First-principles data

compound & symmetry & case & method & remark & result \\
\hline
B4N2PAs & P3m1 & +1.5% shear strain between [11-20] and [0001] & HSE06 & without LO-TO splitting & highest phonon wavenumber at q = 0 (without LO–TO splitting) 1064 cm⁻¹ \\
tetragonal Cu1 Hf1 Ti1 & I4mm & uniaxial [100] strain of +1.5% & PET-OMat-S (machine-learned potential) & without LO-TO splitting & highest phonon wavenumber at q = 0 (without LO–TO splitting) 240 cm⁻¹ \\
rhombohedral Cl1 Cs1 F2 & R-3m & - & r2SCAN & - & electron band mass 1.64 m0 \\
Mg2V2O7 & P-1 & +0.8% uniaxial strain along [100] & HISS & - & calculated lowest direct bandgap 5.022 eV \\